Calculated properties

Y2MgSi2 (space group P4/mbm), (201) surface, ending in Si over Y
functional: r2SCAN meta-GGA
displacement of surface silicon atoms away from the middle of the slab: -0.05 angstrom

β-Si₃N₄, H-on-N substitution (HN), Wyckoff position 2c at (1/3, 2/3, 0.25), chemical potential limit giving the lowest defect formation energy
functional: r²SCAN with HSE06 band edges
formation energy at the VBM for charge state -4: 24.82 eV

ordered Hf₀.₅Zr₀.₅O₂ (space group Pc), vacancy-F pair (VO–FO), ordered mixed crystal
functional: HSE06 hybrid DFT
metastable trap level E_t − E_v (0/-): 5.09 eV
metastable trap depth E_c − E_t (0/-): 0.49 eV
metastable trap level E_t − E_v (-/2-): 5.08 eV
metastable trap depth E_c − E_t (-/2-): 0.50 eV
metastable trap level E_t − E_v (2-/3-): 5.09 eV
metastable trap depth E_c − E_t (2-/3-): 0.50 eV

ilmenite-type MgSiO₃, Si monovacancy (VSi), Δμ at the growth limit of lowest defect ΔH_f
functional: r²SCAN with HSE06 band edges
remark: further charges may be stable
formation energy at the VBM for charge state 0: 7.27 eV
formation energy at the VBM for charge state -3: 15.56 eV
formation energy at the VBM for charge state -4: 20.64 eV

Fr2LiGaAs2 (space group Ibam)
functional: r²SCAN+rVV10
heat of formation: -0.7 eV atom⁻¹

zinc-blende InP (space group F-43m), Si on In's site next to interstitial H
functional: HSE06 hybrid DFT
magnetic moment (q = +2): 0 Bohr magnetons
magnetic moment (q = 0): 0 Bohr magnetons

Ba₂Ta₆O₂₁Te₂(001) surface (space group C2/m), terminated by half a layer of O over Ba, from the bulk band edges
functional: HSE06 hybrid DFT
E_vac − E_CBM: 2.4 eV

C₂₂H₃₄Cu₂I₂O₄S₄ (space group C2/m), H monovacancy (VH)
functional: HSE06 hybrid DFT
trap level E_t − E_v (+/0): 0.18 eV
trap depth E_c − E_t (+/0): 3.41 eV
trap level E_t − E_v (0/-): 3.35 eV
trap depth E_c − E_t (0/-): 0.24 eV

Hg4ZnTe5 (space group R3m), (10-11) surface, ending in half a plane of Hg over Te, Hg, Te, Hg, Te and Zn and, on the other side, ending in half a plane of Hg over Te, Hg, Te and Zn
functional: r²SCAN+rVV10
average surface formation energy: 0.38 J m-2
mean surface stress (f_xx + f_yy)/2 (tension positive): 0.2 N/m

4H-SiC (space group P6₃mc), Si-S pair (SiC–SC)
functional: HSE06 hybrid DFT
trap level E_t − E_v (2+/+): 2.60 eV
trap depth E_c − E_t (2+/+): 0.54 eV
trap level E_t − E_v (+/0): 2.76 eV
trap depth E_c − E_t (+/0): 0.38 eV

TaScO₄ (space group Pnc2), Ti-on-Ta substitution (TiTa)
functional: r²SCAN with HSE06 band edges
ZPL energy for electron capture by the 0 charge state: 4.16 eV
d_FC (electron capture, initial charge state 0): 1.19 eV
average phonon energy ⟨ħω⟩ for electron trapping at a defect of charge 0: 58 meV
lower bound on the HR factor for electron capture at charge 0: 20.4
classical electron capture barrier for charge state 0: 1.84 eV
emission peak energy for radiative electron capture in charge state 0: 2.96 eV

AgMoO₆P (space group P2₁/c), O monovacancy (VO), reduced coordinates (0.04, 0.16, 0.76), position 4e
functional: r²SCAN with HSE06 band edges
zero-phonon line for hole capture in charge state +1: 1.78 eV
relaxation energy E_rel (hole capture, initial charge +1): 0.87 eV
mean phonon energy of the q → q + 1 hole-capture transition with q = +1: 91 meV
classical activation energy for non-radiative capture of a hole by the defect with charge +1: 0.24 eV
emission peak energy for radiative hole capture in charge state +1: 0.91 eV
free-to-bound emission linewidth at room temperature (hole capture in charge state +1): 0.68 eV

UNaO₃Cl (space group P2₁/m)
functional: HSE06 hybrid DFT
calculated monolayer band gap: 3.87 eV

ZnTe, vacancy-vacancy pair (VTe–VTe)
functional: r2SCAN meta-GGA
remark: v_Te–v_Te can rearrange into a lower defect
trap level E_t − E_v (4+/2+): -0.13 eV
trap level E_t − E_v (2+/0): 0.77 eV

Al₄NiCe(100) surface (space group Cmcm), terminated by Al4NiCe over Al4NiCe
functional: r2SCAN meta-GGA
specific surface energy: 1.4 J m-2

NbTiBiO₆(001) surface (space group P1), terminated by half a layer of Bi over O and O, from the bulk band edges
functional: r2SCAN meta-GGA
ionization potential (IP): 5.8 eV